We ran r²SCAN on BaPt4B (P6/mmm) and found that its ΔHf is -0.7 eV per atom. When La2NiGe (Pnma, no. 62) is calculated with r²SCAN, the ΔHf is -0.7 eV per atom. We ran r²SCAN on MgRh2Al10 (Cmcm, no. 63) and found that its ΔHf is -0.4 eV per atom. When Mn2Ni5As3 (Cmc21, no. 36) is calculated with r²SCAN, the ΔHf is -0.3 eV per atom.